| Compound | System | Method | Remark | Result |
|---|---|---|---|---|
| aqueous conversion of [Hf(C2H5NO2)(OH)2(H2O)3]²⁺ (pentagonal bipyramidal, singlet, ligand bound by 2 carboxyl O, protonated at amine N) to [Hf(C2H5NO2)(OH)2(H2O)5]²⁺ (dodecahedral, singlet, ligand bound by 1 carboxyl O, protonated at amine N) | balanced by liquid water; ligand, in any protonation state: glycinate | ωB97M-V/SMD//B3LYP-D4 with 12 explicit outer waters and a learned potential's vibrations | not checked against measurements; unsure by about 10 kJ/mol | standard free energy change ΔG° at 25 °C 23.0 kJ/mol |
| reaction RhO(EtCp)* → RhO* + (EtCp)* on Rh(211) | - | harmonic transition-state theory on optB88-vdW//rev-vdW-DF2 | the same calculation in rev-vdW-DF2 missed its lab check on barriers; the saddle has no imaginary mode on a rigid slab; the barrier may be far too high, as the path may not begin at the reactant's lowest pose | log10 of the reverse rate constant in s⁻¹ at 300 °C, per site at unit coverages 9.5 |
| Ca_i in amorphous Si4O5N2 | mean over cells' lowest sites | DD-PBE0 on r2SCAN geometries | not checked against measurements; a learned potential made the glass | (0/2+) defect level above the top of the valence band 3.89 eV |
| α-quartz SiO2(0001) with 9.7 F per nm² | surface F atom (bonded to Si; level with the surface's top heavy atom; one of 7 alike) | r2SCAN ΔSCF on r2SCAN+rVV10 geometries | its lab check passed, but had no case like this | F 1s core-electron binding energy (CEBE) relative to vacuum after calibration to a single measured line 693.46 eV |
| gas-phase reaction Hf(N(CH3)2)3Cp → HfH(N(CH3)2)2Cp + CH3NCH2 | - | RPBE//PBE0-D3(BJ) | the same calculation in ωB97M-V missed its lab check on main-group barriers | activation enthalpy at 298 K (one step) 195.2 kJ/mol |
| reaction Ru(C6H6)(chd)* + O* → Ru(cyclo[CCHCHCHCHCH])(chd)* + OH* on Ru(0001) | chd: 1,3-cyclohexadiene | rev-vdW-DF2 | - | d(C–H) at the transition state for the bond being cleaved 1.53 Å; length of the forming H-O bond in the transition state 1.14 Å; magnitude of the TS imaginary frequency with the slab atoms held fixed 879 cm^-1; net Bader charge of the adsorbate at the transition state -0.85 e; ZPE correction to Ea,fwd -0.16 eV |
| the gas-phase ligand exchange Ir(CH2CHCH2)(CO)3 + Al(CH3)3 → Ir(CH3)(CO)3 + Al(CH2CHCH2)(CH3)2 | - | transition-state theory with Eckart tunneling on PW6B95-D3(BJ)//ωB97X-D3(BJ) | not checked against measurements; part of the path wasn't followed, so the barrier may be higher; a lower saddle may exist | log10 k_HPL at 100 °C (k in cm³/molecule/s) -24.6; log10 k_HPL at 200 °C (k in cm³/molecule/s) -22.7; log10 k_HPL at 300 °C (k in cm³/molecule/s) -21.4; log10 k_HPL at 400 °C (k in cm³/molecule/s) -20.4 |
| bare monoclinic HfO2(-111) substrate | ordered monolayer of the thiol C11H24S (R-SH → RS* + H*, R = undecyl, H* on a surface anion), 4.58 molecules per nm², 2 per cell | rev-vdW-DF2 | protons moved, so the layer isn't quite the equation's product | number of gauche defects in the tails 0 per cell; average number of bonds to the surface 1 per molecule; mean bond length between adsorbate S and surface Hf 2.75 Å |
| a free-standing (010) film of 6 cation layers cut from monoclinic (P21/c) ZrO2 | with 1 NH3 taken up on each face per 27 Å² cell | HSE06 on r2SCAN+rVV10 geometries | not checked against measurements; sensitive to the arrangement of H; the k-mesh can miss a band edge | energy from the valence band maximum to the vacuum level (average of both surfaces) 6.94 eV; mean electron affinity of the two faces 1.97 eV; calculated E_gap (counting any surface states) 4.97 eV |
| W (110), bare | isopropoxodimethylaluminium adsorbed on a full inhibitor layer of butanethiol (bound by BuSH → C4H9* + S* + ½ H2; 2.7 per nm²), less one molecule per cell,, 1.48 nm² cell | transition-state theory on rev-vdW-DF2//r2SCAN+rVV10 | not checked against measurements; with estimated vibrations | Ea(molecular desorption, 250 °C) in the Arrhenius rate law 2.07 eV; log10[k_des,mol (s⁻¹)] at 150 °C -4.8; log10[k_des,mol (s⁻¹)] at 250 °C 0.0; log10[k_des,mol (s⁻¹)] at 350 °C 3.2 |
| bilayer van der Waals heterostructure of PtS2 on GaS in the antiparallel AbbA BaC configuration | sites lettered from the bottom, anions in capitals, strained to a common lattice | HSE06-D3(BJ) on r2SCAN+rVV10 geometries | not checked against measurements | electrostatic potential difference (vacuum above minus vacuum below) -57.7 mV |
| non-crystalline InGaZnO4 | Ga atom (bonded to 4 O; 3.41 Å from the defect) at interstitial H (charge -1; as H on metal; nearest metals In at 1.9 Å, Ga at 2.0 Å, Zn at 2.6 Å, Ga at 3.1 Å and Zn at 3.4 Å) | r2SCAN meta-GGA | not checked against measurements; a learned potential made the glass; usually not the lowest form at this charge; without the cell's charged background, about 0.2 eV higher per unit of positive charge; with the core hole its sign may differ | initial-state Ga 1s core-level binding energy shift relative to the Ga average in the defect-free film 0.00 eV; initial-state Ga 1s core-level binding energy shift relative to the same atom in the defect-free structure 0.12 eV |
| [Cr(H2O)6]³⁺(aq) + C2H3O2⁻(aq) ⇌ [Cr(C2H3O2)(H2O)5]²⁺(aq) + H2O | ligand, in any protonation state: acetate | r2SCAN-D4/SMD//B3LYP-D4 with no outer waters | the same calculation in ωB97M-V/SMD missed its lab check; the method's mean absolute error on like measurements is 8.8 log units | lg K for complex formation at 25 °C 17.1 |
| nitrogen vacancy near the interface of silicon (001) with Si4O5N2 | 0.1 Å into the amorphous Si4O5N2 from interface 2, at a site bonded to 3 Si | r2SCAN meta-GGA | one site in one model; shallow levels aren't counted; the defect moves or rebonds away from this site; includes a wider rearrangement of the stack | most stable defect charge state with the Fermi energy at the top of the silicon valence band 1 e; stable defect charge at the n-type limit of the Si gap (EF = E_CBM) -1 e |
| Ge dangling-bond center with three Ge-O back bonds near the interface of nitrided GeO2 on (001)-oriented Ge | 5.1 Å into the amorphous GeO2 from interface 1 | HSE06 hybrid DFT | one site in one model; this method missed its lab check | 0/-1 CTL with respect to the VBM of Ge 0.42 eV; separation of the Ge conduction-band bottom from the 0/-1 charge-state transition level, E_CBM − ε 0.24 eV; E(0/-1) − EV, with EV of amorphous GeO2 3.85 eV; CTL (0/-1) depth below the a-GeO2 CBM 1.33 eV |
| splitting of chemisorbed SiBrCl3 into adsorbed SiCl3 and a bromine adatom on Si-terminated C54-type TiSi2(111) | - | r2SCAN+rVV10//rev-vdW-DF2 | not checked against measurements | reaction energy at infinite separation of the adsorbed species -0.79 eV |
| Pt(MeCp) adsorbed on Si-terminated PtSi(011) (axes b < a < c) | - | r2SCAN+rVV10//rev-vdW-DF2 | the same calculation in rev-vdW-DF2 missed its lab check | energy of formation from Pt(s), CH4(g) and H2(g) 5.80 eV |
| AlN(10-10) surface with each top-layer Al capped by one NH2 and each top-layer N by one H | band of the N-C stretch of CH3 bonded to N (mixed with the C-C stretch of CH3 bonded to C; the 2nd highest in wavenumber of 3 such; one mode per cell) at the reacting site after the step N-H* + Hf(NEtMe)4 → N-Hf(NEtMe)3* + HNEtMe, 0.9 nm² cell | DFT (PBEsol) | not checked against measurements; the product may have lower forms; rough, from few k-points | IIR per cell (in-plane, x + y) 11 km/mol |
| a shorted capacitor of tetragonal (P4mm) BaTiO3 (001) between RuO2-ended SrRuO3(001) electrodes | 17 cation planes thick, ending in BaO, cubic perovskite SrRuO3 strained to fit the film, abrupt single-domain model | PBEsol with a finer k-mesh on r2SCAN+rVV10 geometries | the same calculation in r2SCAN+rVV10 missed its lab check; sensitive to spin; a band edge may be pinned at the Fermi level; includes any change in the interface's bonding | ΔΦB for electrons (P away from electrode − P toward electrode) 0.68 eV |
| non-crystalline In–Ga–Zn oxide with [In]:[Ga]:[Zn] = 4:1:1 | O atom (bonded to 3 In and 1 Ga; to 2 In and 1 Ga without the defect; 3.67 Å from the defect) at interstitial H (charge -1; as H on metal; nearest metals Zn at 1.7 Å, Ga at 1.7 Å, Zn at 2.3 Å, Zn at 2.7 Å and Ga at 3.1 Å) | LAK on r2SCAN geometries | such values missed their lab check; a learned potential made the glass; usually not the lowest form at this charge; the sign means little, as η is near 1 | oxygen-17 quadrupolar coupling C_Q -2.92 MHz |
| an isolated pair of neutral Ag and Lu atoms | lowest electronic state found, relative to the separate atoms | scalar-relativistic ωB97M-V | not checked against measurements | V(r = 0.9 Å) 381.9 eV; V(r = 1 Å) 232.6 eV; V(r = 1.1 Å) 145.5 eV; V(r = 1.2 Å) 92.78 eV; V(r = 1.3 Å) 59.82 eV; V(r = 1.4 Å) 38.63 eV |
| threefold-coordinated Si atom (C_3≡Si•) near the interface of SiO2 on polar 4H-SiC faces | 0.8 Å into the 4H-SiC from interface 1, the Si face, (0001), of 4H-SiC against SiO2, total charge 0, reaction: Si-H + NH3 → Si-NH2 + H2 | RPBE | one path at one site in one model; the bonds that change differ from those named; not checked against measurements | reaction energy 0.06 eV |
| B2H6 on Si(100)-(2×1) where every dimer carries one OH on one atom and one H on the other, the OH always on the same side of the row | coverage 0.85 per nm², intact | r2SCAN+rVV10 | - | minimum nonbonded H(ads)···H(surf) distance 1.84 Å; largest change in B-H bond length on adsorption 0.007 Å |
| substitutional nitrogen impurity (N_O) in amorphous In-Ga-Zn-O of composition In:Ga:Zn = 2:1:1 | at an O site originally bonded to Zn at 1.94 Å, In at 2.12 Å, In at 2.14 Å, In at 2.19 Å, Fermi level at the conduction band minimum, against ½N2 and ½O2 | DD-PBE0 | a learned potential made the glass; not checked against measurements, and a related check on crystals missed; a single hole may be bound too weakly; one site in one model | formation energy in charge state 0 5.15 eV |